Simulation summary

With rev-vdW-DF2 on r2SCAN+rVV10 geometries, we obtain for one Ne atom in amorphous ZnSnO3 (at one cell's bottleneck, centred 1.04 Å from the nearest atom of the undisturbed glass, closest contact Ne to Zn 2.11 Å) (remark: not checked against measurements; a learned potential made the glass; bonds of the glass change; the gas only turns or shifts at the saddle) a permeation energy barrier ΔE_perm (top of the easiest pathway through the glass, with the free gas as zero) of 2.28 eV and a bottleneck energy of the easiest diffusion path through the glass, relative to the most stable site of 1.58 eV. With rev-vdW-DF2 on r2SCAN+rVV10 geometries, we obtain for one N2 molecule in GeSe in non-crystalline form (at one cell's bottleneck, in a ring of 8 Ge and 5 Se atoms, centred 2.01 Å from the nearest atom of the undisturbed glass, closest contact N to Se 2.78 Å) (remark: not checked against measurements; a learned potential made the glass; the barrier is only a lower bound for its path; a lower path may be missing; the top is approximate, as no saddle converged) a permeation energy barrier ΔE_perm (top of the easiest pathway through the glass, with the free gas as zero) of 1.38 eV and a bottleneck energy of the easiest diffusion path through the glass, relative to the most stable site of 1.59 eV. With r2SCAN+rVV10, we obtain for one Xe atom in TiSi2O6 in non-crystalline form (at one cell's bottleneck, in a ring of 4 Ti, 4 Si and 8 O atoms, centred 1.49 Å from the nearest atom of the undisturbed glass, closest contact Xe to O 2.76 Å) (remark: not checked against measurements; a learned potential made the glass; bonds of the glass change) a permeation energy barrier ΔE_perm (top of the easiest pathway through the glass, with the free gas as zero) of 2.90 eV and a zero-point energy correction to the permeation barrier of 0.02 eV. With PBE0-D3(BJ) on r2SCAN+rVV10 geometries, we obtain for one N2 molecule in As2Se3 in non-crystalline form (in the limiting constriction of one cell, whose centre lies 2.36 Å from the nearest atom of the undistorted network, shortest contact 2.76 Å for N···Se) (remark: not checked against measurements; a learned potential made the glass; one of the path's saddles is unconfirmed, so the barrier may be too low; a lower path may be missing) a permeation energy barrier ΔE_perm (top of the easiest pathway through the glass, with the free gas as zero) of 0.96 eV and a bottleneck energy of the easiest diffusion path through the glass, relative to the most stable site of 1.15 eV.